Computed values

tetragonal lead indium tantalate (Pb2InTaO6) (space group #87)
functional: r2SCAN
ΔH_f: -2.10 eV/atom

orthorhombic lead indium niobate (Pb2InNbO6) (space group #38)
functional: SevenNet-0 (machine-learned potential)
ΔH_f: -1.78 eV/atom